DFT results

With PET-OMat-S (machine-learned potential), we obtain for a neutral P vacancy (next to 1 Al and 3 Ga) in InGaAlP3 (P3m1) (24-atom cell, from the pure elements) a formation energy of 3.2 eV.

With PET-MAD-S 1.6 (machine-learned potential), we obtain for the neutral point defect v(N) (site 2 of 3) in rhombohedral HfTi₄N₅ (#166) (pure-element reservoirs, 40-atom supercell) a formation energy of 2.7 eV.

Calculations on the neutral point defect v(Ni) (next to 8 Ni and 4 Pt) in tetragonal FePtNi₆ (#123) (pure-element reservoirs, 32-atom supercell) with GGA-PBE (remark: doubtful: it includes the strain energy of another functional's geometry) yield a formation energy of 1.0 eV.

Calculations on the neutral point defect v(As) (next to 4 Ga) in orthorhombic Ga₂AlAs₂Sb (#44) (pure-element reservoirs, 30-atom supercell) with GGA-PBEsol (remark: doubtful: it includes the strain energy of another functional's geometry) yield a formation energy of 3.4 eV.